compound & space group & theory & remark & result \\
\hline
Co$_{5}$RhO$_{8}$ & R$\bar{3}$m & r²SCAN+U & - & bulk modulus 208 GPa \\
NbPd6Ag & P4/mmm & r2SCAN & - & states at the Fermi level 0.62 per eV per atom \\
RbKOsCl6 & P312 & r²SCAN+rVV10 & - & calculated band gap 0.5 eV \\
La2Zn4Ga3Sn & P-4m2 & r2SCAN & - & colour CIELAB (L*) 81; colour CIELAB (a*) 1; colour CIELAB (b*) 1; colour CIELAB (C*) 1 \\
CaFe$_{3}$Si$_{4}$O$_{12}$ & C2 & r²SCAN+U & - & formation energy -2.7 eV per atom \\
Tb$_{3}$CuAl$_{3}$Ge$_{2}$ & P$\bar{6}$2m & r2SCAN & - & interband ε2 (3 eV) 16; interband ε2 (5 eV) 7.7 \\
LiAu$_{3}$TiTe$_{4}$ & P$\bar{4}$3m & r2SCAN & - & r2SCAN gap without the coupling 1.11 eV \\
NaMgUCl$_{6}$ & P$\bar{3}$1c & HSE06 & - & sizes of the largest moments within atomic spheres (U) 2.72 μB \\
In$_{2}$GaAlTe$_{4}$ & C2 & r²SCAN+rVV10 & elastically unstable & density 5.35 g/cm³ \\
BaCaGaGeN & P2$_{1}$/m & r2SCAN & - & absorption of a small sphere in water (400 to 700 nm) 11 μm²/μm³; absorption of a small sphere in water (700 to 1350 nm) 3.2 μm²/μm³ \\
C16H12Cl2N2S3 & C2/c & r²SCAN+rVV10 & - & mean electron effective mass 2.50 electron masses \\
Sc$_{2}$PdIn & P4/mmm & r2SCAN & - & mean Bader charge (Sc) 1.51 e; mean Bader charge (Pd) -1.72 e; mean Bader charge (In) -1.30 e \\
Ba$_{7}$Ti(BO$_{3}$)$_{6}$ & R$\bar{3}$ & r2SCAN & - & formation energy -3.1 eV per atom \\
K3Ac3US8 & R-3m & r²SCAN+rVV10 & - & electron mass (in the ab plane) 21 m_e \\
TiNiIr & P63/mmc & r2SCAN & - & field gradient Vzz (Ti) 2.95 ×10²¹ V/m²; field gradient's asymmetry (Ti) 0.00; quadrupole coupling size (Ti) 17.6 MHz; highest NQR line (Ti) 3.77 MHz; field gradient Vzz (Ni) 2.98 ×10²¹ V/m²; field gradient's asymmetry (Ni) 0.00 \\
Pd$_{3}$VS$_{4}$ & P$\bar{4}$3m & r2SCAN & elastically unstable & elastic constant (C11) 65.3 GPa; elastic constant (C12) 34.0 GPa; elastic constant (C44) -10.1 GPa \\